Simulation summary

- (011̄5) InCdAsS surface (space group R3m): r2SCAN meta-GGA (remark: may be polar) γ_surf 0.72 J/m2
- Nb₃Mo intermetallic (space group Fm3̄m), (111) face: r2SCAN meta-GGA γ_surf 2.72 J/m2
- ZrMnIr intermetallic (space group Imma), (121) face: r2SCAN meta-GGA γ_surf 2.24 J/m2
- barium molybdenum nitride (Ba₃MoN₄) (space group Pbca), (100) face: r2SCAN meta-GGA γ_surf 0.60 J/m2
- (110) beta-BiCsS₂ surface (space group P2₁/c): r²SCAN+rVV10 γ_surf 0.31 J/m2
- Cd2Si2SbAs3 (space group C2), (001) surface: r²SCAN+rVV10 γ_surf 0.75 J/m2
- hafnium titanium germanide (Hf₃Ti₂Ge₃) (space group P6₃/mcm), (101̄2) face: DFT (PBEsol) γ_surf 2.23 J/m2
- nickel rhodium silicide (Ni₇RhSi₁₆) (space group Fm3̄m), (311) face, non-spin-polarized: r2SCAN meta-GGA γ_surf 1.47 J/m2
- Nb₄NiGa intermetallic (space group P4/mcc), (112) face, non-spin-polarized: r2SCAN meta-GGA γ_surf 2.42 J/m2
- (001) CaFe2O4-type Ru₂NaO₄ surface: r2SCAN meta-GGA γ_surf 1.16 J/m2
- LiNiVO₄ (lithium nickel vanadate) (space group P4₃22), (110) face: r2SCAN meta-GGA γ_surf 0.96 J/m2
- Co₂Ir intermetallic (space group Cm), (201̄) face: r²SCAN+rVV10 γ_surf 2.60 J/m2
- potassium copper tin telluride (K₂Cu₂SnTe₄) (space group Ibam), (123) face: r²SCAN+rVV10 γ_surf 0.31 J/m2
- (010) Ti₁₅ThSr₈Ba₈O₄₈ surface (space group Imm2): r2SCAN meta-GGA γ_surf 1.41 J/m2
- (001) ZnAg₂GeTeS₃ surface (space group Cm): r2SCAN meta-GGA γ_surf 0.40 J/m2
- In5Bi2Te (space group I4/mcm), (001) surface: r²SCAN+rVV10 γ_surf 0.49 J/m2
- Ta₆NbW₃ intermetallic (space group P2₁/m), (113) face: r2SCAN meta-GGA γ_surf 2.81 J/m2
- (11̄0) SrBa₃Sb₂O₉ surface (space group P1̄): r2SCAN meta-GGA γ_surf 0.99 J/m2
- ZnInGaO₄ (indium gallium zinc oxide) (space group Imma), (110) face: r2SCAN meta-GGA (remark: may be polar) γ_surf 1.48 J/m2
- titanium silicide (Ti₅Si₄) (space group P4₁2₁2), (201) face: DFT (PBEsol) γ_surf 2.28 J/m2
- (112) GaSiO₃ surface (space group I4₁/a): r2SCAN meta-GGA (remark: may be polar) γ_surf 0.92 J/m2
- (010) Zn₂AgBO₄ surface (space group Pmn2₁): r2SCAN meta-GGA γ_surf 0.57 J/m2
- HfNb₂Mo intermetallic (space group Immm), (011) face: r2SCAN meta-GGA γ_surf 2.41 J/m2
- aragonite CaCO3 (space group Pnma), (211) surface: r²SCAN+rVV10 γ_surf 0.76 J/m2; vs experiment: CaCO3 (R-3c): surface energy = 0.23 J/m² (single crystal, solid-vapour)